Calculated properties

Zn on Ge's site in free-standing monolayer GeS (puckered) was studied in dielectric-dependent range-separated hybrid r²SCAN (remark: the defect holds the carrier little better than the perfect sheet does; a charge is only barely stable; such values missed their lab check), where its transition level ε(−/0) measured from the VBM equals 3.13 eV, its transition level ε(−/0) measured down from the CBM equals 0.33 eV and its Fermi-level position of the 0/-1 charge-state transition, with the vacuum level as zero equals -3.02 eV.

Cl at a substitutional site in diamond (carbon) (charge -1, spin 1, about C2v symmetry, nucleus: C with 3 C at 1.48 to 1.49 Å and 1 Cl at 2.08 Å, with the most spin, mean of 2 alike) was studied in r²SCAN on HSE06 geometries (remark: in a test radical the isotropic part was over 25% off the all-electron value), where its ¹³C Fermi contact term a equals 109 MHz and its b(¹³C) (where A∥ = a + 2b) equals 34.2 MHz.

Within r²SCAN ΔSCF on r²SCAN+rVV10 geometries, an O atom (bonded to H and O, and to Ta of the surface) of intact adsorbed H2O2 on clean cubic TaN(100) in a distorted geometry (0.65 nm⁻² coverage) (remark: not checked against measurements; the thin slab distorts; the surface is metastable, as it has a lower form; the slab is probably too thin, so it may be 0.4 eV off; at best metastable, as a reacted form is lower) is found to have an O 1s BE shift from O bonded to H and O in H2O2 vapor, with the adsorbate-free surface's WF added of -3.79 eV, an initial-state part of the O 1s shift (relative to O bonded to H and O in gaseous H2O2, after adding the adsorbate-free surface's work function) of 1.34 eV and a final-state (screening) part of the O 1s shift (relative to O bonded to H and O in gaseous H2O2, after adding the adsorbate-free surface's work function) of -5.13 eV.

SiCl4 adsorbed on TiN(111), with a full layer of O in the places of the next N (coverage 1.08 per nm², intact) was studied in r²SCAN+rVV10 (remark: an idealized termination), where its deformation energy of the substrate equals 0.00 eV, its deformation energy of the adsorbate equals 0.00 eV, its interaction energy of the deformed adsorbate and surface equals -0.43 eV, its Ec^nl contribution to E_ads equals -0.34 eV, its ΔZPE of adsorption equals 0.01 eV and its highest normal-mode wavenumber of the adsorbate in the harmonic approximation equals 616 cm^-1.